Compound & Symmetry & Case & Functional & Remark & top zone-centre optical mode [1/cm] \\
\hline
BaSrSn2N4 & I-4 & +1% uniaxial strain along [110], other dimensions held & DFT-PBEsol & without LO-TO splitting & 645 \\
Heusler TiCu$_2$Al & - & -1.5% [110] uniaxial strain & DFT (r2SCAN) & without LO-TO splitting & 311 \\
LiRhF$_4$ (lithium rhodium fluoride) & Cmmm, No. 65 & +2.4% [010] uniaxial strain, lateral dimensions fixed & DFT (r2SCAN) & without LO-TO splitting & 569 \\
Sn4S6SeTe & R3m & - & DFT-PBEsol & without LO-TO splitting & 299 \\
C54 RuAl$_2$ & - & at 2 GPa & DFT-PBEsol & without LO-TO splitting & 477 \\
intermetallic MgScZr$_2$ & P4mm, No. 99 & - & MACE-MPA-0 (machine-learned potential) & without LO-TO splitting & 211 \\
AlB6N4P3 & R3m & -1.5% biaxial strain in the (0001) plane & MACE-MPA-0 (machine-learned potential) & without LO-TO splitting & 1090 \\
shandite-type Ni$_3$In$_2$Se$_2$ & - & (11$\bar{2}$0)-plane biaxial strain: -2.25% & PET-OMAD-S (machine-learned potential) & without LO-TO splitting & 344 \\
CuAu-ordered Ga2AsSb & P-4m2 & - & PET-OMAD-S (machine-learned potential) & without LO-TO splitting & 237 \\
Ca$_2$CdZn$_3$Te$_6$ (calcium cadmium zinc telluride) & P3m1, No. 156 & - & DFT (LDA) & without LO-TO splitting & 252 \\
MgCd2Hg2Se5 & I-4m2 & -2.4% uniaxial strain along [110] & DFT-PBEsol & without LO-TO splitting & 293 \\
GaAlBP$_3$ & P3m1, No. 156 & at 16 GPa & DFT-PBEsol & without LO-TO splitting & 773 \\
intermetallic V$_2$MoMn & F$\bar{4}$3m, No. 216 & - & MACE-MPA-0 (machine-learned potential) & without LO-TO splitting & 270 \\
SrAu$_2$SiS$_3$Se & P1, No. 1 & - & DFT (r2SCAN) & without LO-TO splitting & 504 \\
intermetallic BaCaPd & P2$_1$/m, No. 11 & - & DFT-PBEsol & without LO-TO splitting & 179 \\
intermetallic Ca$_3$ZnAl$_3$Ga$_2$ & P$\bar{6}$2m, No. 189 & - & DFT-PBEsol & without LO-TO splitting & 263 \\